hydroxylated (001) surface of anatase TiO$_{2}$ with 4.7 terminal OH groups per nm², C atom (in C4H8O; bonded to 3 H and C) of reacted butanal (turned into C4H9O2 (with OH from the slab, on Ti)), adsorption density 0.78 nm⁻²
functional: r2SCAN ΔSCF on r2SCAN+rVV10 geometries
remark: the real surface's full reconstruction is left out; other products may be lower
core-level C 1s binding energy (from the vacuum level of the adsorbate-free surface, calibrated to one measured line): 289.98 eV